Simulation summary

With r2SCAN+rVV10, we obtain for Cs$_3$Nb$_2$Br$_9$ in P6$_3$/mmc (T = 300 K) an ω at 50% κ$_{ph}$ accumulation (100 nm grains) of 25 cm-1 and an ω at 90% κ$_{ph}$ accumulation (100 nm grains) of 205 cm-1. With r2SCAN+U, we obtain for Mg$_{14}$ZnCoO$_{16}$ in P4/mmm (T = 300 K) an ω at 50% κ$_{ph}$ accumulation (100 nm grains) of 220 cm-1 and an ω at 90% κ$_{ph}$ accumulation (100 nm grains) of 429 cm-1. With r2SCAN, we obtain for CaSO$_4$ in P6$_4$22 (T = 600 K) an ω at 50% κ$_{ph}$ accumulation (100 nm grains) of 63 cm-1 and an ω at 90% κ$_{ph}$ accumulation (100 nm grains) of 213 cm-1. Calculations on Ba$_2$SiO$_4$ in P2$_1$/m (T = 300 K) with r2SCAN yield an ω at 50% κ$_{ph}$ accumulation (100 nm grains) of 49 cm-1 and an ω at 90% κ$_{ph}$ accumulation (100 nm grains) of 252 cm-1. With r2SCAN, we obtain for Dy$_3$GaS$_6$ in Cmc2$_1$ (T = 600 K) an ω at 50% κ$_{ph}$ accumulation (100 nm grains) of 43 cm-1 and an ω at 90% κ$_{ph}$ accumulation (100 nm grains) of 109 cm-1. Calculations on TiMnIrGe in F$\bar{4}$3m (T = 300 K) with r2SCAN yield an ω at 50% κ$_{ph}$ accumulation (100 nm grains) of 97 cm-1 and an ω at 90% κ$_{ph}$ accumulation (100 nm grains) of 237 cm-1. With r2SCAN+U, we obtain for MnFe(PO$_4$)$_2$ in Pmn2$_1$ (T = 600 K) an ω at 50% κ$_{ph}$ accumulation (100 nm grains) of 77 cm-1 and an ω at 90% κ$_{ph}$ accumulation (100 nm grains) of 272 cm-1. Calculations on BaIn2Te2Se2 in Cccm (at 300 K) with r2SCAN+rVV10 yield an ω at 50% κ$_{ph}$ accumulation (100 nm grains) of 33 cm-1 and an ω at 90% κ$_{ph}$ accumulation (100 nm grains) of 89 cm-1. With r2SCAN, we obtain for paracelsian (BaAl$_2$Si$_2$O$_8$) (T = 300 K) an ω at 50% κ$_{ph}$ accumulation (100 nm grains) of 61 cm-1 and an ω at 90% κ$_{ph}$ accumulation (100 nm grains) of 349 cm-1. Calculations on SrGeRuO$_5$ in C2/c (T = 600 K) with r2SCAN yield an ω at 50% κ$_{ph}$ accumulation (100 nm grains) of 82 cm-1 and an ω at 90% κ$_{ph}$ accumulation (100 nm grains) of 302 cm-1. Calculations on GaAl2N3 in Cc (at 300 K) with r2SCAN yield an ω at 50% κ$_{ph}$ accumulation (100 nm grains) of 156 cm-1 and an ω at 90% κ$_{ph}$ accumulation (100 nm grains) of 363 cm-1. Calculations on LaZrSbO$_6$ in P312 (T = 300 K) with r2SCAN yield an ω at 50% κ$_{ph}$ accumulation (100 nm grains) of 71 cm-1 and an ω at 90% κ$_{ph}$ accumulation (100 nm grains) of 260 cm-1. Calculations on Sr$_2$PrSbO$_6$ in P2$_1$/c (T = 600 K) with r2SCAN yield an ω at 50% κ$_{ph}$ accumulation (100 nm grains) of 63 cm-1 and an ω at 90% κ$_{ph}$ accumulation (100 nm grains) of 347 cm-1. With r2SCAN, we obtain for CuInGeS4 in I-4 (at 600 K) an ω at 50% κ$_{ph}$ accumulation (100 nm grains) of 46 cm-1 and an ω at 90% κ$_{ph}$ accumulation (100 nm grains) of 67 cm-1. With r2SCAN+U+rVV10, we obtain for TlFeBr$_3$ in Pnma (T = 300 K) an ω at 50% κ$_{ph}$ accumulation (100 nm grains) of 27 cm-1 and an ω at 90% κ$_{ph}$ accumulation (100 nm grains) of 107 cm-1. With r2SCAN+U, we obtain for BaSr$_7$MnTi$_7$O$_{24}$ in R3m (T = 300 K) an ω at 50% κ$_{ph}$ accumulation (100 nm grains) of 183 cm-1 and an ω at 90% κ$_{ph}$ accumulation (100 nm grains) of 383 cm-1.